Computed values

r2SCAN meta-GGA predicts that ZnRuTeO6 (No. 102) (at 300 K) has a phonon frequency at 50% of cumulative κ_lat (grain size 100 nm) of 108 1/cm and a phonon frequency at 90% of cumulative κ_lat (grain size 100 nm) of 222 1/cm.
r2SCAN+SOC predicts that holes in BaSrCr2O8 (No. 148) (remark: The holes are so heavy that they may hop rather than move in bands, which the calculation assumes) has a S (600 K, doping 1e+18 cm⁻³) of 852 uV/K, a S (600 K, doping 1e+19 cm⁻³) of 654 uV/K, a S (600 K, doping 1e+20 cm⁻³) of 456 uV/K and a S (600 K, doping 1e+21 cm⁻³) of 258 uV/K.